r2SCAN ΔSCF on r2SCAN+rVV10 geometries gives a surface Hf atom (bonded to 6 O, and to N of the adsorbate; 0.8 Å below the adsorbate-free surface's top heavy atom) beside the adsorbed product of the step SiH2(NEt2)2 → SiH2(NEt2)* + NEt2* on clean monoclinic HfO2(-111) surface (coverage 0.76 per nm²) (remark: its lab check passed, but had no case like this; the product may have lower forms; less sure for a transition metal in a compound) a binding energy offset of the hafnium 4f7/2 photoemission peak from the substrate's own peak of -0.35 eV, a Hf 4f7/2 core-level shift excluding final-state screening, relative to the same line of the substrate of -0.29 eV and a core-hole screening contribution to the Hf 4f7/2 BE shift relative to the substrate signal of -0.06 eV.